Calculated properties

Co1 Cs3 S3 [#15] by DFT-r2SCAN → maximum local magnetic moment 2.49 Bohr magnetons, saturation magnetisation μ_0M_s 0.00 T, energy gain of the FM state over the most stable alternative spin configuration -7.6 meV per magnetic atom
B2 Eu1 O6 Zr1 [#163] by DFT-r2SCAN (remark: the magnetic order is undecided) → magnetic moment per atom 0.70 Bohr magnetons per atom
Ge3 Ni2 Si1 Y3 [#38] by DFT-r2SCAN → magnetic moment per atom 0.00 Bohr magnetons per atom
Ba1 O6 Re2 Sr1 [#123] by DFT-r2SCAN → maximum local magnetic moment 1.14 Bohr magnetons, saturation magnetisation μ_0M_s 0.00 T, energy gain of the FM state over the most stable alternative spin configuration -407 meV per magnetic atom